B3LYP-D4/C-PCM with no outer waters gives the aqueous species Co(C7H5O2)(H2O)5⁺ (octahedral, quartet, ligand bound by 1 carboxyl O; ligand, in any protonation state: benzoate) a bond length from Co to the ligand's carboxyl O of 2.058 Å, a shortest bond length from Co to water of 2.118 Å and a longest bond length from Co to water of 2.159 Å.